First-principles data

crystal	system	method	remark	result
slab model of the orthorhombic Pca21 ZrO₂ (111) surface (free-standing, 5 cation layers)	P ∥ c, 1 H₂O(ads) per face and 1 H⁺ transferred (+ face → − face) per 46 Å² cell	one-shot HSE06 on r2SCAN+rVV10 orbitals and geometries	not checked against measurements; sensitive to the arrangement of H; the k-mesh can miss a band edge	ionisation energy (polarization's positive face) 7.29 eV; ionisation energy (polarization's negative face) 7.26 eV; electron affinity (polarization's positive face) 1.97 eV; electron affinity (polarization's negative face) 1.95 eV; computed band gap (counting any surface states) 5.31 eV
a free-standing (011) film of 8 cation layers cut from polar orthorhombic (Pca21) HfO2	polar axis c, with 4 H2O taken up on each face and 1 × (H⁺ taken off on the positive face and H⁺ added on the negative face) per 37 Å² cell	one-shot HSE06 on r2SCAN+rVV10 orbitals and geometries	not checked against measurements; some molecules are loosely bound and turn easily; sensitive to the arrangement of H; the k-mesh can miss a band edge	ionisation energy (polarization's positive face) 7.81 eV; ionisation energy (polarization's negative face) 6.23 eV; electron affinity (polarization's positive face) 2.31 eV; electron affinity (polarization's negative face) 0.73 eV; computed band gap (counting any surface states) 5.50 eV
free-standing Hf₀.₅Zr₀.₅O₂ slab (parent phase: antipolar orthorhombic Pbca, orientation: (100), cation layers: 4)	orientation given in the axes of a 10.0 × 5.2 × 5.1 Å cell, Hf planes alternating with Zr planes, both faces clean	one-shot HSE06 on r2SCAN+rVV10 orbitals and geometries	not checked against measurements; the k-mesh can miss a band edge	ionisation energy (mean of both faces) 8.16 eV; electron affinity (mean of both faces) 2.81 eV; computed band gap (counting any surface states) 5.35 eV
a free-standing (0001) film of 6 cation layers cut from wurtzite (P63mc) AlN	2×2 cell, with 3 × (Cl⁻ added on the positive face and H⁺ added on the negative face) per 33 Å² cell	HSE06 on r2SCAN+rVV10 geometries	not checked against measurements; sensitive to the arrangement of H; the k-mesh can miss a band edge	ionisation energy (polarization's positive face) 8.59 eV; ionisation energy (polarization's negative face) 4.04 eV; electron affinity (polarization's positive face) 5.34 eV; electron affinity (polarization's negative face) 0.80 eV; computed band gap (counting any surface states) 3.25 eV
theta-Al₂O₃ (010) slab model (space group C2/m, 7 cation layers, no substrate)	11.8 x 2.9 x 5.6 Å reference cell for hkl, uncovered surfaces	one-shot HSE06 on r2SCAN+rVV10 orbitals and geometries	this method missed its lab check; it may have no barrier to the lower form; only metastable; the k-mesh can miss a band edge	ionisation energy (from the bulk band edge, mean of both faces) 9.06 eV
substrate-free TiO₂ film (tetragonal rutile, P42/mnm) with (101) orientation and 6 layers of cations	(2×1) cell, NH-for-O substitution at a coverage of 2 per 50 Å² on each side	r2SCAN+rVV10	not checked against measurements; sensitive to the arrangement of H; the k-mesh can miss a band edge	ionisation energy (mean of both faces) 6.47 eV; electron affinity (mean of both faces) 4.19 eV; computed band gap (counting any surface states) 2.29 eV
free-standing (0001) film of 4 cation layers cut from layered hexagonal (P63/mmc) ZnO	3.4 x 3.4 x 4.4 Å reference cell for hkl, uncovered surfaces	r2SCAN+rVV10	the same calculation in HSE06 missed its lab check; the k-mesh can miss a band edge	ionisation energy (from the bulk band edge, mean of both faces) 5.71 eV